Calculated properties

When BiSc₆Sb₂Se₃ in C2/m is calculated with PET-MAD-S 1.6 (machine-learned potential), the shear modulus (VRH average) is 41.85 GPa, the Hill-averaged Young's modulus is 103.9 GPa, the largest normal-mode wavenumber at the simulation cell's Brillouin-zone center is 220.6 cm^-1, the mixing enthalpy with respect to R3̄m Sc₂BiSe and R3̄m Sc₂SbSe is 4.615 meV per atom, the Hill-averaged Poisson ratio is 0.241 and the longitudinal sound velocity v_l (polycrystalline) is 4.619 km/s.
We ran SevenNet-0 (machine-learned potential) on Cr₂ScTe₄ in C2/m and found that its shear modulus (VRH average) is 21.45 GPa, its Hill-averaged Young's modulus is 54.46 GPa, its Hill-averaged Poisson ratio is 0.270, its longitudinal sound velocity v_l (polycrystalline) is 3.387 km/s, its S-wave velocity of the polycrystalline material is 1.902 km/s and its Debye temperature from elastic constants is 211.7 K.
We ran SevenNet-l3i5 (machine-learned potential) on NbMnRuIr in F-43m and found that its shear modulus (VRH average) is 34.41 GPa, its Hill-averaged Young's modulus is 98.54 GPa, its single-crystal elastic constant C11 is 243.2 GPa, its single-crystal elastic constant C12 is 240.5 GPa, its single-crystal elastic constant C44 is 108.2 GPa and its Hill-averaged Poisson ratio is 0.432.
When In₆Te₄SeS₃ in P1 is calculated with PET-OMat-S (machine-learned potential), the shear modulus (VRH average) is 17.52 GPa, the Hill-averaged Young's modulus is 44.58 GPa, the largest normal-mode wavenumber at the simulation cell's Brillouin-zone center is 206.1 cm^-1, the Hill-averaged Poisson ratio is 0.272, the longitudinal sound velocity v_l (polycrystalline) is 3.100 km/s and the S-wave velocity of the polycrystalline material is 1.735 km/s.
We ran PET-OMat-S (machine-learned potential) on AgNaC₂ in P4/mmm and found that its shear modulus (VRH average) is 17.61 GPa, its Hill-averaged Young's modulus is 45.74 GPa and its Hill-averaged Poisson ratio is 0.299.
We ran MACE-MPA-0 (machine-learned potential) on Co2B in I4/mmm and found that its shear modulus (VRH average) is 44.39 GPa, its Hill-averaged Young's modulus is 124.5 GPa, its Hill-averaged Poisson ratio is 0.402, its longitudinal sound velocity v_l (polycrystalline) is 6.007 km/s, its S-wave velocity of the polycrystalline material is 2.428 km/s and its Debye temperature from elastic constants is 387.0 K.
We ran Stillinger-Weber (force field) on ZnCd₄S₄Te in Imm2 and found that its shear modulus (VRH average) is 30.24 GPa, its Hill-averaged Young's modulus is 78.16 GPa, its Hill-averaged Poisson ratio is 0.292, its longitudinal sound velocity v_l (polycrystalline) is 4.513 km/s, its S-wave velocity of the polycrystalline material is 2.444 km/s and its Debye temperature from elastic constants is 276.6 K.
We ran HSEsol on CaRh3Ge2 in P6/mmm and found that its shear modulus (VRH average) is 89.38 GPa, its Hill-averaged Young's modulus is 226.9 GPa, its single-crystal elastic constant C11 is 250.7 GPa, its single-crystal elastic constant C12 is 79.42 GPa, its single-crystal elastic constant C13 is 125.1 GPa and its single-crystal elastic constant C33 is 358.9 GPa.
We ran PET-OMat-S (machine-learned potential) on Ni₂IrLa in R3m and found that its shear modulus (VRH average) is 29.66 GPa, its Hill-averaged Young's modulus is 80.85 GPa, its single-crystal elastic constant C11 is 212.4 GPa, its single-crystal elastic constant C12 is 70.48 GPa, its single-crystal elastic constant C13 is 45.91 GPa and its single-crystal elastic constant C33 is 154.2 GPa.
When Ni₄Pt₃Fe in Immm is calculated with EAM (force field), the shear modulus (VRH average) is 55.73 GPa, the Hill-averaged Young's modulus is 153.1 GPa, the Hill-averaged Poisson ratio is 0.374, the longitudinal sound velocity v_l (polycrystalline) is 4.286 km/s, the S-wave velocity of the polycrystalline material is 1.925 km/s and the Debye temperature from elastic constants is 281.7 K.
When PdNi₃PtLa in Imma is calculated with MACE-MPA-0 (machine-learned potential), the shear modulus (VRH average) is 55.55 GPa, the Hill-averaged Young's modulus is 146.3 GPa, the largest normal-mode wavenumber at the simulation cell's Brillouin-zone center is 273.1 cm^-1, the Hill-averaged Poisson ratio is 0.317, the longitudinal sound velocity v_l (polycrystalline) is 4.451 km/s and the S-wave velocity of the polycrystalline material is 2.304 km/s.
We ran GGA-PBEsol on SnGe₃STe₃ in Pm and found that its shear modulus (VRH average) is 27.74 GPa, its Hill-averaged Young's modulus is 68.30 GPa, its Hill-averaged Poisson ratio is 0.231, its longitudinal sound velocity v_l (polycrystalline) is 3.638 km/s, its S-wave velocity of the polycrystalline material is 2.151 km/s and its Debye temperature from elastic constants is 239.4 K.
We ran PET-OMat-S (machine-learned potential) on MnTi₂CrZr₂ in Cmcm and found that its shear modulus (VRH average) is 18.61 GPa, its Hill-averaged Young's modulus is 53.07 GPa, its largest normal-mode wavenumber at the simulation cell's Brillouin-zone center is 294.7 cm^-1, its Hill-averaged Poisson ratio is 0.426, its longitudinal sound velocity v_l (polycrystalline) is 4.758 km/s and its S-wave velocity of the polycrystalline material is 1.708 km/s.
We ran PET-OMat-S (machine-learned potential) on Co₅Ba₂Ge₄ in C2/m and found that its shear modulus (VRH average) is 32.56 GPa, its Hill-averaged Young's modulus is 84.48 GPa, its Hill-averaged Poisson ratio is 0.297, its longitudinal sound velocity v_l (polycrystalline) is 4.094 km/s, its S-wave velocity of the polycrystalline material is 2.199 km/s and its Debye temperature from elastic constants is 272.6 K.
When SrPd2Al in R-3m is calculated with PET-OMat-S (machine-learned potential), the shear modulus (VRH average) is 22.56 GPa, the Hill-averaged Young's modulus is 59.38 GPa, the single-crystal elastic constant C11 is 102.2 GPa, the single-crystal elastic constant C12 is 46.02 GPa, the single-crystal elastic constant C13 is 32.58 GPa and the single-crystal elastic constant C33 is 70.63 GPa.
When TiBaP₂O₈ in P3̄ is calculated with SevenNet-l3i5 (machine-learned potential), the shear modulus (VRH average) is 30.81 GPa, the Hill-averaged Young's modulus is 73.87 GPa, the single-crystal elastic constant C11 is 89.92 GPa, the single-crystal elastic constant C12 is -1.40 GPa, the single-crystal elastic constant C13 is 29.72 GPa and the single-crystal elastic constant C33 is 74.08 GPa.
When AlZnCa₄ in P4/mmm is calculated with MACE-MPA-0 (machine-learned potential), the shear modulus (VRH average) is 17.44 GPa, the Hill-averaged Young's modulus is 42.05 GPa, the single-crystal elastic constant C11 is 47.55 GPa, the single-crystal elastic constant C12 is 8.85 GPa, the single-crystal elastic constant C13 is 16.61 GPa and the single-crystal elastic constant C33 is 35.20 GPa.
We ran SevenNet-0 (machine-learned potential) on VTiO₄ in Pmc2₁ and found that its shear modulus (VRH average) is 19.15 GPa, its Hill-averaged Young's modulus is 52.41 GPa, its Hill-averaged Poisson ratio is 0.368, its longitudinal sound velocity v_l (polycrystalline) is 5.868 km/s, its S-wave velocity of the polycrystalline material is 2.681 km/s and its Debye temperature from elastic constants is 350.5 K.
We ran PET-OMat-S (machine-learned potential) on Pd₂Pt₂Co in I4/mmm and found that its shear modulus (VRH average) is 70.92 GPa, its Hill-averaged Young's modulus is 188.4 GPa, its single-crystal elastic constant C11 is 326.2 GPa, its single-crystal elastic constant C12 is 95.34 GPa, its single-crystal elastic constant C13 is 142.3 GPa and its single-crystal elastic constant C33 is 236.8 GPa.
When CdSn4Se5 in I4/mmm is calculated with PET-OMat-S (machine-learned potential), the shear modulus (VRH average) is 19.10 GPa, the Hill-averaged Young's modulus is 50.05 GPa, the single-crystal elastic constant C11 is 71.83 GPa, the single-crystal elastic constant C12 is 44.39 GPa, the single-crystal elastic constant C13 is 13.97 GPa and the single-crystal elastic constant C33 is 107.4 GPa.
When Al2SSe2 in Cm is calculated with PET-MAD-S 1.6 (machine-learned potential), the shear modulus (VRH average) is 22.15 GPa, the Hill-averaged Young's modulus is 54.32 GPa, the Hill-averaged Poisson ratio is 0.226, the longitudinal sound velocity v_l (polycrystalline) is 4.334 km/s, the S-wave velocity of the polycrystalline material is 2.579 km/s and the Debye temperature from elastic constants is 293.4 K.
When In2AlPSbAs in Pm is calculated with PET-OMAD-S (machine-learned potential), the shear modulus (VRH average) is 25.47 GPa, the Hill-averaged Young's modulus is 66.29 GPa, the largest normal-mode wavenumber at the simulation cell's Brillouin-zone center is 407.1 cm^-1, the mixing enthalpy with respect to Pm In₂AlPAs₂ and Pm In₂AlPSb₂ is 2.176 meV per atom, the Hill-averaged Poisson ratio is 0.301 and the calculated Vickers hardness (empirical relation) is 3.846 GPa.
We ran PET-OMAD-S (machine-learned potential) on NiSr₂SbO₆ in Fm3̄m and found that its shear modulus (VRH average) is 86.12 GPa, its Hill-averaged Young's modulus is 217.8 GPa, its single-crystal elastic constant C11 is 276.1 GPa, its single-crystal elastic constant C12 is 92.78 GPa, its single-crystal elastic constant C44 is 82.61 GPa and its largest normal-mode wavenumber at the simulation cell's Brillouin-zone center is 680.0 cm^-1.
We ran MACE-MPA-0 (machine-learned potential) on HgBa₂P₂ in Cmc2₁ and found that its shear modulus (VRH average) is 19.00 GPa, its Hill-averaged Young's modulus is 49.04 GPa, its largest normal-mode wavenumber at the simulation cell's Brillouin-zone center is 224.7 cm^-1, its Hill-averaged Poisson ratio is 0.290, its longitudinal sound velocity v_l (polycrystalline) is 3.354 km/s and its S-wave velocity of the polycrystalline material is 1.823 km/s.
We ran MACE-MPA-0 (machine-learned potential) on AuCu₃Ni₂Pt₆Co₄ in P1 and found that its shear modulus (VRH average) is 71.62 GPa, its Hill-averaged Young's modulus is 192.1 GPa, its largest normal-mode wavenumber at the simulation cell's Brillouin-zone center is 241.8 cm^-1, its mixing enthalpy with respect to C2/m Co₂Pt₃NiCu₂ and C2/m Co₂Pt₃NiAu₂ is 0.204 meV per atom, its Hill-averaged Poisson ratio is 0.341 and its longitudinal sound velocity v_l (polycrystalline) is 4.513 km/s.
When Ta4Re3Ir in Pmmm is calculated with PET-OMAD-S (machine-learned potential), the shear modulus (VRH average) is 108.3 GPa, the Hill-averaged Young's modulus is 287.4 GPa, the largest normal-mode wavenumber at the simulation cell's Brillouin-zone center is 201.7 cm^-1, the Hill-averaged Poisson ratio is 0.327, the longitudinal sound velocity v_l (polycrystalline) is 4.683 km/s and the S-wave velocity of the polycrystalline material is 2.373 km/s.
When Sn₆Au₂Mn in Immm is calculated with MACE-MPA-0 (machine-learned potential) (remark: doubtful: it relaxed to a cell whose proportions differ from the given one's by over 8%), the shear modulus (VRH average) is 11.69 GPa, the Hill-averaged Young's modulus is 32.76 GPa, the Hill-averaged Poisson ratio is 0.401, the longitudinal sound velocity v_l (polycrystalline) is 2.872 km/s, the S-wave velocity of the polycrystalline material is 1.169 km/s and the Debye temperature from elastic constants is 134.7 K.
We ran SevenNet-l3i5 (machine-learned potential) on AgBO2 in I-42d and found that its shear modulus (VRH average) is 75.77 GPa, its Hill-averaged Young's modulus is 202.6 GPa, its single-crystal elastic constant C11 is 327.7 GPa, its single-crystal elastic constant C12 is 138.4 GPa, its single-crystal elastic constant C13 is 166.3 GPa and its single-crystal elastic constant C33 is 269.7 GPa.
We ran PET-OMat-S (machine-learned potential) on ordered LaP₀.₅As₀.₅ in P4/mmm and found that its shear modulus (VRH average) is 38.32 GPa, its Hill-averaged Young's modulus is 96.76 GPa, its single-crystal elastic constant C11 is 115.4 GPa, its single-crystal elastic constant C12 is 61.25 GPa, its single-crystal elastic constant C13 is 26.56 GPa and its single-crystal elastic constant C33 is 151.6 GPa.
We ran MACE-MPA-0 (machine-learned potential) on Mg₂HgCd₃O₆ in P1 and found that its shear modulus (VRH average) is 25.73 GPa, its Hill-averaged Young's modulus is 70.87 GPa, its largest normal-mode wavenumber at the simulation cell's Brillouin-zone center is 495.6 cm^-1, its mixing enthalpy with respect to Cmc21 Hg₂MgO₃ and Cmc21 Cd₂MgO₃ is 1.913 meV per atom, its Hill-averaged Poisson ratio is 0.377 and its longitudinal sound velocity v_l (polycrystalline) is 4.621 km/s.
When AlGa₂AsP₂ in C222₁ is calculated with GFN1-xTB (tight binding), the shear modulus (VRH average) is 34.41 GPa, the Hill-averaged Young's modulus is 87.06 GPa, the largest normal-mode wavenumber at the simulation cell's Brillouin-zone center is 390.1 cm^-1, the mixing enthalpy with respect to I4̄m2 Ga₂AlP₃ and I4̄m2 Ga₂AlAs₃ is -21.82 meV per atom, the Hill-averaged Poisson ratio is 0.265 and the calculated Vickers hardness (empirical relation) is 5.196 GPa.
We ran EAM (force field) on AlCuZr in P6̄2m (remark: doubtful: it relaxed to a cell whose proportions differ from the given one's by over 8%) and found that its shear modulus (VRH average) is 32.73 GPa, its Hill-averaged Young's modulus is 89.88 GPa, its single-crystal elastic constant C11 is 157.1 GPa, its single-crystal elastic constant C12 is 104.4 GPa, its single-crystal elastic constant C13 is 100.5 GPa and its single-crystal elastic constant C33 is 139.4 GPa.